Within PBEsol, the Sb_i (q = 0) defect in monoclinic ordered In0.75Ga0.25Sb (space group C2, no. 5) (24-atom cell) (remark: doubtful: a label or description may not fit the structure that was computed) is found to have a density of states within about 0.4 eV of the Fermi level of 0.419 states/eV per atom.

The V_Se (q = 0) defect (site 1 of 6) in trigonal Hf4SSe6Te (space group P3m1, no. 156) (36-atom cell) was studied in MS-PBEl, where its density of states within about 0.4 eV of the Fermi level equals 0.301 states/eV per atom.

The Si_Ru (q = 0) defect in cubic LiTaRuSi (space group F-43m, no. 216) (32-atom cell) was studied in TPSS (remark: doubtful), where its net spin moment of the cell equals 0.213 μB and its largest spin moment on one atom equals 0.022 μB.

The V_In (q = 0) defect (next to 3 Ag, 12 Cu and 1 In) in monoclinic AgCu8In3 (space group Cm, no. 8) (36-atom cell, from the pure elements) was studied in r2SCAN+D4, where its formation energy equals 1.88 eV.

The (100) face of tetragonal SrAuBi2 (space group P4/nmm, no. 129) (9.5 Å film) was studied in vdW-DF3-opt1, where its density of states within about 0.2 eV of the Fermi level equals 0.472 states/eV per atom.

Within r²SCAN, a neutral Se vacancy (site 2 of 2) in MnCr2GeSe6 (space group R3) (30-atom cell, from the pure elements) is found to have a formation energy of 1.58 eV.

Within r²SCAN, the Mn_Fe defect in tetragonal Fe4Co5 (space group I4/mmm, no. 139) (1 in 12) is found to have a lattice constant a of 8.519 Å, a lattice constant c of 2.834 Å, a mean distance from the doped site to its 8 nearest neighbours of 2.485 Å and a change in volume per atom of 0.470 %.

rhombohedral RbBrF6 (space group R-3m, no. 166) was studied in LAK, where its computed band gap equals 4.42 eV.

Within N12, orthorhombic Mn4Ir2Rh4Pt2AlGa3 (space group Fmm2, no. 42) is found to have a density of states within about 0.4 eV of the Fermi level of 0.398 states/eV per atom, a spin polarisation near the Fermi level of 26.78 % and a largest spin moment on one atom of 3.515 μB.

A neutral Ni vacancy (12-fold site) in LaNi6Si4 (space group P-6m2) (33-atom cell) was studied in r²SCAN, where its density of states within about 0.4 eV of the Fermi level equals 0.559 states/eV per atom.

Within EV93, the (11-20) face of trigonal PdCo2NiGe2 (space group P3m1, no. 156) (6.0 Å film) is found to have a computed band gap of 0.00 eV.

The O_P defect in monoclinic In4NPAs2 (space group Pm, no. 6) (1 in 4) was studied in LDA, where its computed gap between filled and empty levels equals 0.000 eV.

A nanosheet of monoclinic ordered WSe0.5Te1.5 (space group Cm, no. 8) (3 layers) was studied in r2SCAN+SOC (remark: doubtful), where its ionization energy equals 3.99 eV.

Within r2SCAN+D3(BJ), a neutral Cd-on-Zn antisite in MgCd2ZnO4 (space group P2/m) (32-atom cell) is found to have a computed widest gap near the Fermi level of 0.940 eV and a computed gap between filled and empty levels of 0.940 eV.

Within PBEsol, 4H-Ag (space group P63/mmc, no. 194) is found to have a density of states within about 0.4 eV of the Fermi level of 0.278 states/eV per atom.

Within vdW-DF-C09, a nanosheet of rhombohedral LaBr2 (space group R3m, no. 160) (2 layers) is found to have a work function of 4.18 eV.

The As_S defect (site 2 of 2) in monoclinic ordered SrS0.8Se0.2 (space group C2/m, no. 12) (1 in 12) was studied in r2SCAN+D4, where its net spin moment of the cell equals 1 μB and its largest spin moment on one atom equals 0.610 μB.

Within MACE-MPA-0 (machine-learned potential), YPt2Cu (space group I4/mmm) is found to have a volume of 17.3 Å³ per atom.

The (110) surface of In2PSb (space group I-42d) (6.6 Å film) was studied in PBEsol, where its ionization energy equals 4.84 eV.

Within r2SCAN+SOC, the In_Ge defect in tetragonal Sr2Pt3Al4Ge (space group P-4m2, no. 115) (1 in 4) (remark: doubtful: it includes the strain energy of another functional's geometry) is found to have a substitution energy of 0.21 eV.

Within HSE06, the Vac_Nb (q = 0) defect in rhombohedral VTa2NbC4 (space group R3m, no. 160) (32-atom cell, from the pure elements) (remark: doubtful: it includes the strain energy of another functional's geometry) is found to have a formation energy of 4.86 eV.

Within r2SCAN+rVV10, Zn substituting for B in h-BN (1 in 24) is found to have a net spin moment of the cell of 1 μB and a largest spin moment on one atom of 0.158 μB.

The (0001) face of rhombohedral Mg3V2O8 (space group R-3m, no. 166) (9.1 Å film) was studied in MS2 (remark: doubtful: it includes the strain energy of another functional's geometry), where its surface energy equals 1.67 J/m².

Within r²SCAN, monoclinic Cd4Hg6Se4TeS5 (space group Pm, no. 6) is found to have a formation energy of -0.40 eV per atom.